DFT results

formula; system; theory; remark; decadic logarithm of the complexation constant at 25 °C
complexation equilibrium [Co(H2O)6]²⁺ + C3H6NO2⁻ ⇌ [Co(C3H6NO2)(H2O)4]⁺ + 2 H2O in water; ligand, in any protonation state: L-alaninate; PBE0-D3(BJ)/SMD//B3LYP-D4 with 12 explicit outer waters; "the same calculation in ωB97M-V/SMD missed its lab check; the method's mean absolute error on like measurements is 2.2 log units"; 9.0